Calculated properties

| Formula | Space group | Functional | Result |
|---|---|---|---|
| Zr3Ge2 | P4/mbm | r2SCAN | resistivity at 300 K of a square wire 8 nm wide in r2SCAN, with any correction for spin-orbit coupling 48.7 μΩ cm; Drude lifetime of the electrons at 300 K in r2SCAN, with any correction for spin-orbit coupling 10.4 fs; phonon-limited resistivity at 77 K by Ziman's formula in r2SCAN, with any correction for spin-orbit coupling 5.83 μΩ cm; plasma energy in r2SCAN 3.41 eV; rise of the phonon-limited resistivity with temperature at 300 K in r2SCAN, with any correction for spin-orbit coupling 0.366 % per K; ratio of the highest to the lowest resistivity by direction in r2SCAN, with any correction for spin-orbit coupling 1.19 |
| CaNiIn2 | Cmcm | r2SCAN | resistivity at 300 K of a square wire 8 nm wide in r2SCAN, with any correction for spin-orbit coupling 21.6 μΩ cm; Drude lifetime of the electrons at 300 K 15.2 fs; phonon-limited resistivity at 77 K by Ziman's formula in r2SCAN, with any correction for spin-orbit coupling 2.75 μΩ cm; plasma energy in r2SCAN 4.65 eV; rise of the phonon-limited resistivity with temperature at 300 K in r2SCAN, with any correction for spin-orbit coupling 0.351 % per K; ratio of the highest to the lowest resistivity by direction in r2SCAN, with any correction for spin-orbit coupling 2.41 |
| Co3DySi2 | Imma | r2SCAN | resistivity at 300 K of a square wire 8 nm wide in r2SCAN, with any correction for spin-orbit coupling 19.3 μΩ cm; Drude lifetime of the electrons at 300 K in r2SCAN, with any correction for spin-orbit coupling 32.3 fs; phonon-limited resistivity at 77 K by Ziman's formula in r2SCAN, with any correction for spin-orbit coupling 2.64 μΩ cm; plasma energy in r2SCAN, with any correction for spin-orbit coupling 2.69 eV; rise of the phonon-limited resistivity with temperature at 300 K in r2SCAN, with any correction for spin-orbit coupling 0.391 % per K; ratio of the highest to the lowest resistivity by direction in r2SCAN, with any correction for spin-orbit coupling 4.19 |
| Zr2Sc3N4 | R-3m | r2SCAN | resistivity at 300 K of a square wire 8 nm wide in r2SCAN, with any correction for spin-orbit coupling 36.6 μΩ cm; Drude lifetime of the electrons at 300 K in r2SCAN, with any correction for spin-orbit coupling 11.7 fs; phonon-limited resistivity at 77 K by Ziman's formula in r2SCAN, with any correction for spin-orbit coupling 2.15 μΩ cm; plasma energy in r2SCAN 3.53 eV; rise of the phonon-limited resistivity with temperature at 300 K in r2SCAN, with any correction for spin-orbit coupling 0.451 % per K; ratio of the highest to the lowest resistivity by direction in r2SCAN, with any correction for spin-orbit coupling 6.26 |
| antiperovskite InPr3N | - | r2SCAN | resistivity at 300 K of a square wire 8 nm wide in r2SCAN, with any correction for spin-orbit coupling 55.1 μΩ cm; Drude lifetime of the electrons at 300 K in r2SCAN, with any correction for spin-orbit coupling 14.7 fs; phonon-limited resistivity at 77 K by Ziman's formula in r2SCAN, with any correction for spin-orbit coupling 5.53 μΩ cm; plasma energy in r2SCAN, with any correction for spin-orbit coupling 3.18 eV; rise of the phonon-limited resistivity with temperature at 300 K 0.372 % per K; ratio of the highest to the lowest resistivity by direction in r2SCAN, with any correction for spin-orbit coupling 1.00 |
| CrB-type NbB | - | r2SCAN | resistivity at 300 K of a square wire 8 nm wide in r2SCAN, with any correction for spin-orbit coupling 24.0 μΩ cm; Drude lifetime of the electrons at 300 K in r2SCAN, with any correction for spin-orbit coupling 21.0 fs; phonon-limited resistivity at 77 K by Ziman's formula in r2SCAN, with any correction for spin-orbit coupling 0.62 μΩ cm; plasma energy in r2SCAN, with any correction for spin-orbit coupling 4.90 eV; rise of the phonon-limited resistivity with temperature at 300 K in r2SCAN, with any correction for spin-orbit coupling 0.455 % per K; ratio of the highest to the lowest resistivity by direction 1.53 |
| In3Mg3Y2 | Pmmm | r2SCAN | resistivity at 300 K of a square wire 8 nm wide in r2SCAN, with any correction for spin-orbit coupling 36.2 μΩ cm; Drude lifetime of the electrons at 300 K in r2SCAN, with any correction for spin-orbit coupling 14.7 fs; phonon-limited resistivity at 77 K by Ziman's formula in r2SCAN, with any correction for spin-orbit coupling 3.10 μΩ cm; plasma energy in r2SCAN, with any correction for spin-orbit coupling 4.39 eV; rise of the phonon-limited resistivity with temperature at 300 K 0.354 % per K; ratio of the highest to the lowest resistivity by direction in r2SCAN, with any correction for spin-orbit coupling 1.08 |
| TbB2 | P6/mmm | r2SCAN | resistivity at 300 K of a square wire 8 nm wide in r2SCAN, with any correction for spin-orbit coupling 28.5 μΩ cm; Drude lifetime of the electrons at 300 K in r2SCAN, with any correction for spin-orbit coupling 10.4 fs; phonon-limited resistivity at 77 K by Ziman's formula in r2SCAN, with any correction for spin-orbit coupling 1.72 μΩ cm; plasma energy in r2SCAN, with any correction for spin-orbit coupling 5.32 eV; rise of the phonon-limited resistivity with temperature at 300 K in r2SCAN, with any correction for spin-orbit coupling 0.456 % per K; ratio of the highest to the lowest resistivity by direction 1.16 |